With LAK ΔSCF on r2SCAN geometries, we obtain for a Hf atom (bonded to 6 O at 2.00 to 2.31 Å and 1 F at 2.08 Å; bonded to the added F; 3.2 Å into the amorphous HfO2 from the electrode's outer plane) at interstitial F (2.5 Å into the amorphous HfO2 from the electrode's outer plane) in a stack of TiN(001)/a-HfO$_{2}$/TiN(001) stack with 5.2 extra O atoms per nm² (remark: atoms' shifts narrowly missed their lab check; one small model of the interface; the stack has a lower, rebuilt form; includes a wider rearrangement of the stack; atoms move off their sites; the oxide's binding energies are probably too high) a Hf 4f core-level shift relative to the free HfF$_{4}$ molecule (solid BE from E$_{F}$, molecular BE from E$_{vac}$) of -8.74 eV.

Calculations on a Hf atom (bonded to 6 O at 2.04 to 2.36 Å and 1 Pt at 2.73 Å; 2.5 Å into the monoclinic HfO2(010) from the electrode's outer plane) in a stack of monoclinic HfO2(010) between Pt(111) electrodes with PBEsol ΔSCF on r2SCAN geometries (remark: atoms' shifts narrowly missed their lab check; one small model of the interface; the oxide's binding energies are probably too high) yield a Hf 4f core-level shift relative to the free HfF$_{4}$ molecule (solid BE from E$_{F}$, molecular BE from E$_{vac}$) of -9.16 eV.